Calculated properties

formula & space group & observed & theory & result \\
\hline
CNGS (CNGS) & - & density = 4.15 g/cm³ (langasite type, single crystal, 298 K) & HSE06 & theoretical minimum direct energy gap 5.51 eV; calculated density 4.10 g/cm3; E_compound − E_competing phases -2 meV per atom \\
BaGa2O3S & Imm2 & - & r²SCANh & theoretical minimum direct energy gap 4.35 eV; theoretical band gap including spin-orbit coupling 4.35 eV; calculated density 4.87 g/cm3; E_compound − E_competing phases 17 meV per atom \\
BaLaGa₃O₇ & Cmm2 & - & HSE06 & theoretical minimum direct energy gap 5.12 eV \\
Li₄CoTeO₆ & C2 & - & HSE06 & theoretical minimum direct energy gap 3.99 eV \\